Simulation summary

At the phonons alone in r2SCAN, at 300 K level, Mo7Si (space group Pm-3) shows a mean free path of electrons at 300 K in r2SCAN of 2.8 nm.
According to phonons alone in r2SCAN, at 300 K, K3Ag2 (space group C2/c) has a mean free path of electrons at 300 K in r2SCAN of 11.2 nm.
According to phonons alone in r2SCAN, at 300 K, Hf2TiC3 (space group P-3m1) has a mean free path of electrons at 300 K in r2SCAN of 20.7 nm.
At the phonons alone in r2SCAN, at 300 K level, ScOs2 (space group P63/mmc) shows a mean free path of electrons at 300 K in r2SCAN of 2.0 nm.
According to phonons alone in r2SCAN, at 300 K, Tb2MgGe2 (space group P4/mbm) has a mean free path of electrons at 300 K in r2SCAN of 9.7 nm.
At the phonons alone in r2SCAN, at 300 K level, Zr6C5N (space group C2/m) shows a mean free path of electrons at 300 K in r2SCAN of 13.4 nm.
At the phonons alone in r2SCAN, at 300 K level, BaWRe2N6 (space group Amm2) shows a mean free path of electrons at 300 K in r2SCAN of 2.0 nm.
At the phonons alone in r2SCAN, at 300 K level, Mg2Rh2B (space group Cmce) shows a mean free path of electrons at 300 K in r2SCAN of 28.3 nm.
According to phonons alone in r2SCAN, at 300 K, Ti3Al7C2 (space group P-3m1) has a mean free path of electrons at 300 K in r2SCAN of 9.5 nm.
At the phonons alone in r2SCAN, at 300 K level, Zr2B2C (space group R-3m) shows a mean free path of electrons at 300 K in r2SCAN of 35.8 nm.
At the phonons alone in r2SCAN, at 300 K level, Tl3GeO6 (space group Cmc21) shows a mean free path of electrons at 300 K in r2SCAN of 6.3 nm.
At the phonons alone in r2SCAN, at 300 K level, Zr2Nb2Zn (space group I4/mmm) shows a mean free path of electrons at 300 K in r2SCAN of 2.2 nm.
According to phonons alone in r2SCAN, at 300 K, Ti4GeB4N (space group R-3m) has a mean free path of electrons at 300 K in r2SCAN of 11.3 nm.
According to phonons alone in r2SCAN, at 300 K, MgHfAlB6 (space group P6mm) has a mean free path of electrons at 300 K in r2SCAN of 42.3 nm.
At the phonons alone in r2SCAN, at 300 K level, SmNiB3C (space group I-42m) shows a mean free path of electrons at 300 K in r2SCAN of 5.0 nm.
According to phonons alone in r2SCAN, at 300 K, LaIrPt2Si (space group P4mm) has a mean free path of electrons at 300 K in r2SCAN of 25.9 nm.
According to phonons alone in r2SCAN, at 300 K, Heusler ScPd2Sn (space group Fm-3m) has a mean free path of electrons at 300 K in r2SCAN of 3.8 nm.
According to phonons alone in r2SCAN, at 300 K, LiHfCdB3 (space group P-3m1) has a mean free path of electrons at 300 K in r2SCAN of 11.4 nm.
At the phonons alone in r2SCAN, at 300 K level, CaYMgSi2 (space group Pnma) shows a mean free path of electrons at 300 K in r2SCAN of 6.9 nm.
According to phonons alone in r2SCAN, at 300 K, La2NbIr3Be12 (space group P6/mmm) has a mean free path of electrons at 300 K in r2SCAN of 9.2 nm.
According to phonons alone in r2SCAN, at 300 K, YB2C2 (space group P4/mbm) has a mean free path of electrons at 300 K in r2SCAN of 9.9 nm.
According to phonons alone in r2SCAN, at 300 K, ScIrAl (space group Cmcm) has a mean free path of electrons at 300 K in r2SCAN of 5.2 nm.
According to phonons alone in r2SCAN, at 300 K, HfZr5C6 (space group C2/m) has a mean free path of electrons at 300 K in r2SCAN of 20.9 nm.
According to phonons alone in r2SCAN, at 300 K, Li6Pd5As (space group P2/m) has a mean free path of electrons at 300 K in r2SCAN of 24.0 nm.